DFT results

## IGZO (P2/m, no. 10), Si–vacancy defect pair (Si_Ga–V_In), with an ordered cation distribution, In sublattice site surrounded by 6 O at 2.19 Å on average, net spin moment 2 μB when the charge is +2 and 1 μB when it is +1
HSE06 + one-dimensional multiphonon theory results
remark: the same atoms are lower as another defect; from an extrapolated curve; such values missed their lab check badly, and real capture can be far faster
direct NMP hole capture cross section, 300 K, charge state +1: 1.3e-19 cm²
direct NMP hole capture cross section, 150 K, charge state +1: 5.2e-21 cm²
direct NMP hole capture cross section, 450 K, charge state +1: 5.9e-19 cm²
hole trapping coefficient at 300 K via direct multiphonon emission, trap charge state +1 prior to capture: 1e-12 cm³/s
activation energy of the hole capture cross section near 300 K for charge state +1: 0.11 eV

## the aqueous cleavage of the Si-O bond of Si(C6H5)(OH)2-OSiH3 (a cluster model of a low-k film or a silane's monolayer) by HF with H3O⁺, 3 further explicit waters, etchant at 1 mol/L, its parts already together, associative path
PBE0-D3(BJ)/SMD//B3LYP-D4 results
remark: this method missed its lab check
ΔG‡ at 25 °C (maximum rise in G from the reactants or any prior minimum): 56.5 kJ/mol
decadic logarithm of the Eyring–Polanyi rate per bond in s⁻¹ at 25 °C with the pre-formed etchant complex at 1 mol dm⁻³: 2.9

## the reaction PFO* → PF* + O* on Rh(100)
RPBE//rev-vdW-DF2 results
activation energy (Ea) relative to the adsorbed reactant state: 1.17 eV

## S_O substitutional defect near the interface of amorphous HfO2 on 1L MoS2, 5.5 Å deep in the a-HfO2 layer measured from interface 2, bonded to 3 Hf
HSE06+D3(BJ) results
remark: one site in one model; a metastable level; this method missed its lab check
trap energy above the valence band of 1L MoS2, +1/0 transition: 1.14 eV
trap depth ε(+1/0) below the monolayer MoS2 CBM: 0.98 eV
(+1/0) charge transition level above the VBM of amorphous HfO2: 2.02 eV
energy from the +1/0 transition level up to the amorphous HfO2 CBM: 3.54 eV

## pseudomorphic Al0.25Ga0.75N/GaN(0001), added F atom (bonded to 3 Ga at 2.19 Å; 1.6 Å into the GaN from the interface at the Ga face (0001) of GaN) at an N vacancy with added F (charge +2; 1.6 Å into the GaN from the interface at the Ga face (0001) of GaN) in a stack
HSE06 results
remark: one small model of the interface; the alloy is an ordered stand-in
q_F (IAO, ground state): -0.44 e

## zinc-blende indium phosphide (F-43m, no. 216), N–P defect pair (N_P–P_In), most stable geometry for each charge state
r²SCAN results
remark: the pair may not be bound
relaxation volume (charge state +2, electron reservoir at the VBM): -28.0 Å^3
ΔV_rel (q = +2, EF = EC): -0.6 Å^3
lower bound over defect orientations of the formation energy change per unit tensile biaxial strain in the (001) plane, charge +2, Fermi level at VBM: 68 meV/%
largest (most positive) strain derivative of the formation energy among defect orientations, (001) biaxial tension, charge state +2, Fermi level at the valence band maximum: 129 meV/%
strain sensitivity of the defect formation energy under [110] uniaxial tensile stress, signed minimum over orientations (q = +2, Fermi level at VBM): 6 meV/%
strain coefficient of the formation energy (tension positive) for uniaxial loading along [110] with free lateral relaxation, most positive over orientations, charge +2, Fermi level at EV: 83 meV/%

## substitutional titanium on the silicon site in the vicinity of the polar-face 4H-SiC/SiO2 interface, 1.3 Å into the amorphous SiO2 from interface 2, the C face, (000-1), of 4H-SiC against SiO2, at a site bonded to 1 C + 3 O, Fermi level at the VBM of 4H-SiC, against hcp Ti and Si
HISS results
remark: one site in one model; a hybrid's energy for a metal is a doubtful reference; not checked against measurements
ΔHf (q = 0): 0.49 eV
ΔHf (q = -1): 4.11 eV

## amorphous In-Zn oxide (In:Zn = 1:2), O atom (bonded to 1 In and 3 Zn at 1.96 to 2.23 Å) (the higher in coupling of 2 such), defect-free, quenched sample 4
LAK on r2SCAN geometries results
remark: such values missed their lab check; a learned potential made the glass
¹⁷O NMR quadrupolar coupling parameter C_Q: 2.62 MHz

## gallium zinc oxide (amorphous, 5 Ga per 1 Zn), O atom (neighbours Ga at 1.82 Å (which has 3 O), Ga at 1.91 Å (5 O), Zn at 1.97 Å (5 O); 2.67 Å from the defect) at an O vacancy with one H 2.5 Å away (charge 0; as H on metal; the missing O was bonded to 2 Ga and 1 Zn; the metals nearest to the vacant site are Ga at 1.7 Å, Ga at 1.8 Å, Zn at 2.4 Å, Ga at 2.9 Å and Ga at 3.1 Å)
HSE06 on r2SCAN geometries results
remark: a learned potential made the glass; this form is never the stable one in HSE06
Ns↑ − Ns↓ in the atom's PAW sphere: 0.003 electrons
np↑ − np↓ within the atomic PAW sphere: 0.058 electrons

## rhodium aluminide (Pm-3m, no. 221), vacancy-mediated La diffusion, substitutional on the Rh site, paired with a Rh vacancy, chemical potentials limited by the elemental phases or spontaneous vacancy formation, competing compounds neglected
PBEsol on r2SCAN geometries results
remark: the same calculation in r2SCAN missed its lab check; may not be converged with the cell's size; an upper bound; diffusion in real samples may be far faster
activation energy of diffusion with equilibrium vacancies, Rh-rich: 4.66 eV
activation energy of diffusion with equilibrium vacancies, Al-rich: 2.73 eV

## EtSH adsorbed on bare WC(0001), ending in W, coverage 1.14 per nm², reacted: split into C2H5S (on W) and H (on W), 1 S-H bond opened
vdW-DF2 results
remark: the same calculation in r2SCAN+rVV10 missed its lab check; other products may be lower
reactive adsorption energy from the gas (negative if exothermic): -2.71 eV

## layered hexagonal (held flat) AlN with Fe on 4.17% of the cation sites, stress-free, one quasi-random Al46Fe2N48 cell
r2SCAN+rVV10 results
remark: the same calculation in HSE06 missed its lab check
calculated VBM–CBM gap (counting any defect levels): 1.31 eV

## abstraction B(CH3)3(g) + CH3(g) → B(CH2)(CH3)2(g) + CH4(g)
ωB97X-D3(BJ) results
length of the newly formed C–H bond in the second product: 1.10 Å
BO_Mayer(C–H) of the new bond in product 2: 1.00
q_Hirshfeld(C) in product 2: -0.17 e

## Pt_Mo in MoSi2(10-11) (hexagonal, Si termination, site depth 1.2 Å)
RPBE on rescaled rev-vdW-DF2 geometries results
remark: the same calculation in rev-vdW-DF2 missed its lab check on pure metals
E_sub (Pt replacing Mo, solid Pt and Mo as references): 0.07 eV
solute segregation energy (zero at the corresponding site 4.6 Å deep, negative where this site is more stable): -1.14 eV

## o-hafnium oxide (Pca21, no. 29), Mg atom occupying a Hf lattice site, overall spin moment 0 μB when the defect charge is 0, 1 μB when it is -1
HSE06 results
remark: one charge is never the lowest (negative U); the carrier changes its orbital on the way; one vibration describes it poorly; such barriers missed their lab check, and real ones can be far lower
classical barrier to hole trapping by the defect in charge state -1, from configuration-coordinate curves: 0.46 eV

## 2H-aluminum nitride, Os atom occupying an Al lattice site, overall spin moment 1 μB when the defect charge is +2, 0 μB when it is +1
HISS results
remark: such values missed their lab check
vertical emission energy for recombination of a conduction band electron with the defect in charge state +2: 4.20 eV
vertical photoionization energy for electron emission from charge state +1: 5.66 eV
vertical emission energy for radiative hole capture at charge state +1: 0.96 eV
vertical absorption energy for exciting a valence band electron to the defect at charge +2: 2.42 eV

## In-substituted α-Ga2O3 (R-3c) ([In] = 1.3×10²¹ cm⁻³, 3.12% of Ga sites), neutral dopants in a periodic supercell, undoped r2SCAN lattice parameters, without SOC
LAK on r2SCAN geometries results
remark: the same calculation in HSE06 missed its lab check
calculated Δ(EC − EV) on doping for the host-like band edges: 0.012 eV

## adsorbed Fe2 cluster on otherwise adsorbate-free wurtzite ZnO(10-10), most stable configuration found, no reaction with the surface
rev-vdW-DF2 results
remark: the same calculation in r2SCAN+rVV10 missed its lab check; rests on an intact structure that is metastable against reacting with the surface
energy released per atom when isolated adatoms aggregate into the cluster (positive if exothermic): 0.43 eV
energy to remove one atom from the cluster as an isolated adatom: 0.85 eV
excess energy per atom relative to the bulk metal: 2.19 eV
mean adsorption energy per atom relative to free atoms (positive = exothermic): 2.85 eV

## formation of NH3 and HfCl(OH)3 from HCl and Hf(OH)3(NH2) in aqueous solution, undissociated species, c = 1 mol/L, pure H2O as implicit solvent only
PBE0-D3(BJ)/SMD//B3LYP-D4 results
remark: checked against only a few measurements
change in Gibbs energy on reaction at 25 °C: -114.6 kJ/mol

## alpha-alumina, Co interstitial defect, charge +1, spin 1, about S6 symmetry, nucleus: Al with 6 O at 1.84 to 2.01 Å and 1 Co at 2.18 Å, 2.18 Å from the atom with the most spin, mean of 2 alike
PBEsol on HSE06 geometries results
²⁷Al quadrupolar coupling constant: -6.07 MHz
N↑ − N↓ in the atom's Voronoi cell: -0.011 electrons

## bare monoclinic ZrO2(-111), surface Zr atom (bonded to 6 O, and to O of the adsorbate; 1.4 Å below the adsorbate-free surface's top heavy atom) beside adsorbed atomic O, coverage 0.75 per nm²
PBEsol ΔSCF on r2SCAN+rVV10 geometries results
remark: its lab check passed, but had no case like this; less sure for a transition metal in a compound
ΔEB(Zr 3d5/2) relative to the substrate line: 0.21 eV

## gas-phase conversion of Al(C2H5)2I to Al(C2H5)I2 via protonolysis by HI with release of C2H6
ωB97X-D3(BJ) results
298 K reaction entropy at 1 bar: 6.8 J/(mol K)
zero-point vibrational energy contribution to the heat of reaction: 15.1 kJ/mol

## initially bare Al(110), then modified (added O: 8.9 per nm²), recoil ejection of Al from the surface, kick along the outward normal to the Al atom, which has 2 Al-Al and 4 Al-O bonds to the surface and lies 0.49 Å below the highest atom, 0.90 nm² cell at 0 K
RPBE on r2SCAN geometries results
remark: the same calculation in r2SCAN missed its lab check on differences between elements' cohesive energies
energy to remove a neutral Al atom to infinity without relaxation: 11.48 eV

## Ti on Si's site with added H near the interface of HfO2/SiO2 on Si0.75Ge0.25(001) strained to Si, 3.2 Å into the Si0.75Ge0.25 from interface 1, the upper (001) face of Si0.75Ge0.25 against SiO2
r²SCAN results
remark: one site in one model; not checked against measurements
E_pass (vs. H2 molecules, EF at Si0.75Ge0.25 midgap, exothermic if negative): 0.09 eV